{"formula": "MgIn2SnAs4", "sg": "I-42m", "case": "at 1 GPa", "xc": "HSE06", "change in volume [%]": -1.715}
{"formula": "ScZrGa", "sg": "I4mm", "xc": "OFR2", "volume [Å³/atom]": 20.1}
{"formula": "Mg4TeSe3", "sg": "Pm-3m", "xc": "PBEsol+D3(BJ)-ATM", "lowest optical phonon at the zone centre (negative if imaginary) [cm⁻¹]": 50.04}
{"formula": "ordered AlP₀.₈Sb₀.₂", "sg": "#119", "xc": "HSE06", "calculated smallest direct gap [eV]": 1.581}
{"formula": "LaAuGa₆", "sg": "#123", "case": "(100)-plane biaxial strain: +2%, cell clamped out of plane", "xc": "PET-OMat-S (machine-learned potential)", "lowest optical phonon at the zone centre (negative if imaginary) [cm⁻¹]": 47.63}
{"formula": "Cd2SnTe2Se2", "sg": "P2", "case": "at 6 GPa", "xc": "PET-OMat-S (machine-learned potential)", "volume [Å³/atom]": 28.6}
{"formula": "InMnGaF₆", "sg": "#149", "case": "(0001)-plane biaxial strain: +3%, cell clamped out of plane", "xc": "PBEsol+DMFT", "largest lasting moment of a d shell in the paramagnet [μB]": 4.928, "largest instantaneous moment of a d shell [μB]": 4.935}
{"formula": "MgCuP", "sg": "P4/nmm", "xc": "PBEsol", "volume [Å³/atom]": 14.8}
{"formula": "YSc₂AlN₄", "sg": "#65", "xc": "PBEsol", "formation energy [eV/atom]": -1.75}
{"formula": "MgCuPtZn₃", "sg": "#38", "xc": "PBEsol", "calculated band gap [eV]": 0.00}
{"formula": "CsH₂SI", "sg": "#51", "case": "with the lattice vectors of RbH₂SI", "xc": "HSE06", "calculated smallest direct gap [eV]": 5.013}
{"formula": "BaB₂GeO₆", "sg": "#148", "case": "uniaxially strained by +1.5% along [0001], zero transverse strain", "xc": "r2SCAN+D3(BJ)", "remark": "without LO-TO splitting", "highest zone-center phonon frequency [cm-1]": 1238}
{"formula": "HfV₄W", "sg": "#216", "xc": "MACE-MPA-0 (machine-learned potential)", "lowest optical phonon at the zone centre (negative if imaginary) [cm⁻¹]": 109.6}
{"formula": "TeSe3O8", "sg": "C2", "xc": "r2SCAN+D3(BJ)-ATM", "remark": "doubtful: it includes the strain energy of another functional's geometry", "formation energy [eV/atom]": -0.79}
{"formula": "K₅AgO₂Te", "sg": "#123", "xc": "PBEsol", "elastic Debye temperature [K]": 211.5}
{"formula": "Tl₂SnPbBr₆", "sg": "#146", "xc": "SevenNet-l3i5 (machine-learned potential)", "remark": "without LO-TO splitting", "highest zone-center phonon frequency [cm-1]": 137}